Computed values

When GdMg2Pd (Cmcm) is calculated with DFT (PBE), the calculated band gap is 0.00 eV.
We ran HSE06 hybrid DFT on AgMoO2F4 (P-1) and found that its E_form is -1.89 eV atom⁻¹.